Simulation summary

LuNi2Ge2 (I4/mmm) by mBEEF -> DOS near EF (about ±0.4 eV) 0.612 states/eV per atom